With WC, we obtain for O2Ta [P2_1/c, #14] (remark: doubtful: it includes the strain energy of another functional's geometry) an energy relative to the rutile phase of -20.63 meV atom⁻¹.
Calculations on CaH2 [Fm-3m, #225] (relaxed from Pa-3) with LDA yield an energy relative to the rutile phase of -124.0 meV atom⁻¹.